Calculated properties

Within r²SCAN, the (0 0 1) Mg5In6Sn surface (space group Immm) (terminated by MgIn2 over Mg) is found to have a work function of 4.0 eV.